Calculated properties

crystal	case	method	remark	result
dangling bond on a Ga atom bonded to three N, with H added, near the interface of SiO2 on GaN(1-100)	located in GaN, interface 2 at a distance of 0.7 Å	r2SCAN meta-GGA	one site in one model; shallow levels aren't counted; a lower structure may be missing; a form with H as a separate proton is probably lower	thermodynamically stable charge state for all Fermi levels in the GaN gap 0.00 e
In-Ga-Zn oxide (amorphous, 10:1:1 metal atomic ratio)	In atom (bonded to 5 O; 3.16 Å from the defect) at an O vacancy (charge +2; the missing O was bonded to 3 In; nearest metals In at 1.8 Å, In at 2.4 Å, In at 2.5 Å, In at 3.2 Å and In at 3.3 Å)	r2SCAN meta-GGA	not checked against measurements; a learned potential made the glass; without the cell's charged background, about 0.2 eV higher per unit of positive charge; with the core hole its sign may differ	initial-state indium 1s core-electron binding energy minus its mean value in the film without defects 0.23 eV; In 1s binding energy shift without final-state effects, relative to the same atom in the absence of the defect -0.01 eV
atomic H adsorbed on Ni/Si-terminated NiSi(111) precovered with 1.9 dmap per nm²	1.54 nm² cell, dmap: 1-dimethylamino-2-propoxide	rev-vdW-DF2	this method missed its lab check on clean surfaces; the layer rearranges into a lower form than its reference; the clean surface's cell may differ in width	weakening of adsorption relative to the clean surface (positive if weaker) 0.00 eV
clean AlN(10-10)	N atom (bonded to N and O) of intact adsorbed N2O, adsorbed at an areal density of 1.08/nm²	HSE06 ΔSCF on r2SCAN+rVV10 geometries	its lab check passed, but had no case like this; less sure, as electrons probably drifted into a level that the hole pulls down	N 1s binding energy (referenced to the vacuum level of the adsorbate-free surface, calibrated to one measured line) 405.73 eV; N 1s binding energy shift relative to the substrate peak 4.61 eV